Within DFT-PBEsol, Mn/W(211) (single adatom) is found to have a nearest-neighbor W distance at the lowest-energy site of 2.48 Å, a height h at the preferred adsorption site, above the top atom of the clean surface of 1.13 Å, a Bader charge in the most favourable adsorption site of 0.13 e and an absolute Hirshfeld spin moment of the adatom at its most stable site of 3.41 μ_B.